DFT results

## amorphous-phase InGaZnO4, In atom (bonded to 4 O; 3.51 Å from the defect) at interstitial H (charge -1; as H on metal; nearest metals In at 1.7 Å, Ga at 1.9 Å, Ga at 2.9 Å, In at 3.4 Å and In at 3.5 Å)
HSE06 on r2SCAN geometries results
remark: such values missed their lab check, which had only other elements; a learned potential made the glass; usually not the lowest form at this charge
¹¹⁵In quadrupolar coupling constant C_Q: 268 MHz